Calculated properties

Task: estimate the DFT (PBEsol) result for Ga substituting for Sn (6-fold site) in SrRuSn3 (I4mm) (1 in 15).
Answer: substitution energy 0.15 eV

Task: estimate the rev-vdW-DF2 result for Ba2Ca3Ag2 (C2/m, No. 12).
Answer: density of states within about 0.2 eV of the Fermi level 0.854 states/eV per atom

Task: estimate the PBEsol0 result for a neutral missing In atom (VIn) (next to 1 As and 3 Sb) in In3Al4AsSb6 (R3m, No. 160) (supercell of 42 atoms).
Answer: calculated gap between filled and empty levels 0.000 eV

Task: estimate the DFT (r2SCAN) result for a neutral Hf interstitial (Hf_{i}) in Hf4ZrC5 (I4/mmm, No. 139) (supercell of 50 atoms).
Answer: largest shift of a host atom 0.458 Å

Task: estimate the vdW-DF2 result for a neutral N interstitial in La3PSe2 (P-3m1) (24-atom cell, from the pure elements) (remark: doubtful).
Answer: defect formation energy -1.27 eV

Task: estimate the r2SCAN+SOC result for a Sn-for-Ga substitution (Sn_{Ga}) in V6PtGa (Pm-3, No. 200) (site fraction 1/4).
Answer: substitution energy 0.88 eV

Q: What does optB86b-vdW give for Pb2CdSTe2 (11-20) (P-3m1, No. 164) (13.0 Å slab) (remark: doubtful: the cells may differ in a second way, such as a distortion that only some of them made, so their differences needn't come from the stated change)?
A: The ionization potential is 4.94 eV.

Q: What does r2SCAN+rVV10 give for Mg2YNi (010) (Cmcm, No. 63) (9.9 Å slab)?
A: The work function is 3.03 eV.

Q: What does TM give for a Co-for-Ir substitution (CoIr) in IrO2 (P42/mnm, No. 136) (with 6.25% cobalt)?
A: The density of states within about 0.4 eV of the Fermi level is 0.478 states/eV per atom.

Q: What does DFT (r2SCAN) give for FeRh4AuGa2 (P4/mmm, No. 123) (remark: doubtful: it relaxed to a cell whose proportions differ from the given one's by over 8%)?
A: The density of states within about 0.4 eV of the Fermi level is 0.491 states/eV per atom, the spin polarisation near the Fermi level is -31.25 % and the largest spin moment on one atom is 3.451 μB.

Task: estimate the DFT (LDA) result for GeSi5 (R32).
Answer: energy of formation 0.02 eV per atom

Task: estimate the hybrid DFT (HSE06) result for the (100) surface of BaAu (Pnma) (4.1 Å film).
Answer: calculated band gap 0.00 eV